DFT results

With r2SCAN+rVV10, we obtain for Au2SeCl2 (P-1) an in-plane effective electron mass m*e,∥ of 0.61 mₑ, a DOS effective mass md* of the conduction band of 1.2 mₑ, a Nc at 300 K of 3.4e+19 cm^-3, an energy separation between the two lowest conduction bands of 0.42 eV, a mh of 0.60 mₑ and an effective mass of holes within the layers of 0.45 mₑ.